We ran CCSD(T)//ωB97X-D3(BJ) on the reaction RuHF₂(g) + e⁻ → RuHF⁻(g) + F(g) (remark: not checked against measurements) and found that its thermochemical onset at 0 K is 2.88 eV. When dissociative electron ionisation of an isolated RhF₄ molecule into RhF₃⁺, atomic fluorine and 2 outgoing electrons is calculated with B2GP-PLYP-D3(BJ)//ωB97X-D3(BJ) (remark: not checked against measurements; a ground state's spin is unsure), the thermochemical onset at 0 K is 14.14 eV. We ran r²SCAN-D4//ωB97X-D3(BJ) on the gas-phase dissociative electron attachment e⁻ + guan → (CH3)2NCNCH(CH3)2 + NiPr⁻ (parent molecule: the neutral radical of the N,N'-diisopropyl-2-dimethylamidoguanidinato ligand) (remark: not checked against measurements) and found that its thermochemical onset at 0 K is 2.81 eV. When the gas-phase dissociative ionization e⁻ + SnMe3F → SnMe2F⁺ + CH3 + 2 e⁻ is calculated with ωB97M-V//ωB97X-D3(BJ) (remark: not checked against measurements), the thermochemical onset at 0 K is 10.04 eV. When the reaction HfF(NH₃)(g) + e⁻ → HfF⁻(g) + NH₃(g) is calculated with B2GP-PLYP-D3(BJ)//ωB97X-D3(BJ) (remark: not checked against measurements), the thermochemical onset at 0 K is 0.92 eV. When the gas-phase dissociative electron attachment e⁻ + LaMe → La + CH3⁻ is calculated with CCSD(T)//ωB97X-D3(BJ) (remark: not checked against measurements; spin-contaminated; an atom's spin-orbit lowering may be too small), the thermochemical onset at 0 K is 2.60 eV. When the gas-phase dissociative electron attachment e⁻ + Si(OEt) → Si + OEt⁻ is calculated with B2GP-PLYP-D3(BJ)//ωB97X-D3(BJ) (remark: not checked against measurements), the thermochemical onset at 0 K is 2.94 eV. We ran r²SCAN-D4//ωB97X-D3(BJ) on the gas-phase dissociative ionization e⁻ + Zr(NH2)(NMe2)2 → Zr(NH2)(NMe2) + NMe2⁺ + 2 e⁻ (remark: not checked against measurements; a ground state's spin is unsure; the ion is taken intact, though it has a lower isomer) and found that its thermochemical onset at 0 K is 12.45 eV. We ran B2GP-PLYP-D3(BJ)//ωB97X-D3(BJ) on the gas-phase dissociative ionization e⁻ + W(vinyl)F5 → WF5 + C2H3⁺ + 2 e⁻ (remark: not checked against measurements) and found that its thermochemical onset at 0 K is 11.08 eV. When the gas-phase dissociative ionization e⁻ + α-terpinene → C7H9 (SMILES CC1=CC=[C]CC1) + iPr⁺ + 2 e⁻ (parent molecule: 1-isopropyl-4-methyl-1,3-cyclohexadiene) is calculated with r²SCAN-D4//ωB97X-D3(BJ), the thermochemical onset at 0 K is 11.24 eV. When the gas-phase dissociative ionization e⁻ + InH2(NiPr2) → InH(NiPr2) + H⁺ + 2 e⁻ is calculated with ωB97M-V//ωB97X-D3(BJ) (remark: not checked against measurements), the thermochemical onset at 0 K is 16.52 eV. When the gas-phase dissociative ionization e⁻ + ZrCl2(OMe) → ZrCl(OMe)⁺ + Cl + 2 e⁻ is calculated with B2GP-PLYP-D3(BJ)//ωB97X-D3(BJ) (remark: not checked against measurements), the thermochemical onset at 0 K is 11.82 eV. We ran ωB97M-V//ωB97X-D3(BJ) on the gas-phase dissociative ionization e⁻ + CoCp(CO)(N2) → Co(CO)(N2)⁺ + Cp + 2 e⁻ (remark: not checked against measurements; a ground state's spin is unsure) and found that its thermochemical onset at 0 K is 9.43 eV. When the gas-phase dissociative ionization e⁻ + MoCl4(OtBu) → MoCl3(OtBu) + Cl⁺ + 2 e⁻ is calculated with r²SCAN-D4//ωB97X-D3(BJ) (remark: not checked against measurements), the thermochemical onset at 0 K is 15.63 eV. When the gas-phase dissociative ionization e⁻ + ZrCp(OH) → ZrCp⁺ + OH + 2 e⁻ is calculated with B2GP-PLYP-D3(BJ)//ωB97X-D3(BJ) (remark: not checked against measurements), the thermochemical onset at 0 K is 11.15 eV. We ran CCSD(T)//ωB97X-D3(BJ) on the process Ta(O)H(g) + e⁻ → TaO(g) + H⁺(g) + 2e⁻ (remark: not checked against measurements; a ground state's spin is unsure) and found that its thermochemical onset at 0 K is 15.96 eV.